Within DFT (PBEsol), phosphorus replacing nitrogen (P_N) in beta-Si₃N₄ in P6₃/m, hexagonal (N(6h) site, q = 0, P relaxed off-center) (remark: its small supercell probably lowers the symmetry) is found to have a length of each of the 2 shortest P–Si contacts, counting neighbors of P and of its unrelaxed position of 2.11 Å, a P–Si bond-stretching force constant k (2 closest Si among the neighbours of P and of its original site) of 16.0 eV/Å², a P–Si distance for the 3rd nearest Si atom among the neighbors of P and of its initial site of 2.12 Å and a radial force constant for the 3rd shortest P–Si contact (counting Si atoms neighbouring P or its unrelaxed site) of 15.5 eV/Å².

A phosphorus interstitial defect (Pᵢ) in 4H-SiC (polytype 4H, total charge Q = +1) was studied in r2SCAN meta-GGA, where its P–Si distance (2nd to 3rd nearest Si atoms) equals 2.40 Å and its k_stretch(P–Si) for the 2nd–3rd closest Si atoms to P equals 5.4 eV/Å².